Simulation summary

Calculations on off-center H on the Al site in Ni2Al3 (P-3m1) (Al site, Wyckoff position 2d) with RPBE (remark: not checked against measurements) yield a formation energy relative to that of H's most stable site (extreme Ni-rich limit, where a native defect costs no energy) of 1.64 eV, a formation energy relative to that of H's most stable site (extreme Al-rich limit, where a native defect costs no energy) of 2.24 eV and a formation energy relative to that of H's most stable site (chemical potentials midway between their two extremes) of 1.94 eV. With r2SCAN+rVV10 on rescaled rev-vdW-DF2 geometries, we obtain for S in place of one Si atom 2.1 Å below the Ru/Si-terminated CsCl-type RuSi(110) surface (remark: the same calculation in rev-vdW-DF2 missed its lab check on pure metals) a substitution energy (S taken from gaseous H2S minus H2, Si returned to solid Si) of 2.19 eV and a segregation energy (from the like site 4.2 Å deep, negative if this site is favored) of -0.25 eV. Calculations on a free-standing (110) film of 8 cation layers cut from polar orthorhombic (Pca21) HfO2 (polar axis c, with 5 H2O taken up on each face per 36 Å² cell) with one-shot HSE06 on r2SCAN+rVV10 orbitals and geometries (remark: this method missed its lab check; some molecules are loosely bound and turn easily; sensitive to the arrangement of H; the k-mesh can miss a band edge) yield an ionisation energy (from the bulk band edge, face with the higher vacuum level) of 6.67 eV and an ionisation energy (from the bulk band edge, face with the lower vacuum level) of 6.48 eV. Calculations on tetragonal (P42/nmc) ZrO2 with Sr on 6.25% of the cation sites and compensating vacancies on 3.12% of the O sites (clamped to the polar phase's (001) plane at 0% biaxial strain, in its own lowest orientation, one quasi-random Zr30Sr2O62 cell) with r2SCAN (remark: not checked against measurements; the tetragonal cell is distorted, and is tetragonal only on average) yield a mean optical permittivity of 4.89.